Crystal; Symmetry; System; Theory; Remark; Result
AgPd₂Mg₇(11-20) slab; P3m1, trigonal; 4.6 Å slab; r2SCAN; -; "average nearest-neighbor distance ⟨d_NN⟩ 2.647 Å; slab thickness between the outermost nuclei 2.974 Å; minimum atomic pair distance r_min 2.574 Å"
BiInS₂; -; film, in (100) orientation,, ~12 Å thick, indexed on the ordered crystal's axes, outermost S replaced by Te; PBEsol; -; "average nearest-neighbor distance ⟨d_NN⟩ 2.654 Å; separation of the outermost nuclei along the surface normal 11.88 Å; minimum distance d_min from a substitution site to any atom in the rest of the slab 2.824 Å"
BaMnF4; Cmc21; (010) surface, 15.1 Å film; HSE06; not the ground state; "average nearest-neighbor distance ⟨d_NN⟩ 2.176 Å; slab thickness between the outermost nuclei 13.58 Å; minimum atomic pair distance r_min 2.042 Å"
SmTlTe2; R-3m; (11-20) surface, 4.5 Å film; PBEsol; -; "average nearest-neighbor distance ⟨d_NN⟩ 3.050 Å; slab thickness between the outermost nuclei 2.280 Å; minimum atomic pair distance r_min 3.017 Å"
Nb₄GeC₂Sb(11-20) slab; P-6m2, hexagonal; 6.5 Å slab; r2SCAN; -; "average nearest-neighbor distance ⟨d_NN⟩ 2.276 Å; slab thickness between the outermost nuclei 5.801 Å; minimum atomic pair distance r_min 2.082 Å"
GaAlAs2; Imm2; (100) surface, 3.7 Å film; r2SCAN; -; "average nearest-neighbor distance ⟨d_NN⟩ 2.582 Å; slab thickness between the outermost nuclei 2.594 Å; minimum atomic pair distance r_min 2.575 Å"
In4GaP2As3; C2; (100) surface, 14.0 Å film; r2SCAN; -; "average nearest-neighbor distance ⟨d_NN⟩ 2.524 Å; slab thickness between the outermost nuclei 13.26 Å; minimum atomic pair distance r_min 2.390 Å"
nickel diselenide; P-3m1, trigonal; freestanding sheet, 2 monolayers; r²SCAN+D3(BJ); -; "average nearest-neighbor distance ⟨d_NN⟩ 2.372 Å; separation of the outermost nuclei along the surface normal 7.481 Å; average interlayer distance d 4.996 Å"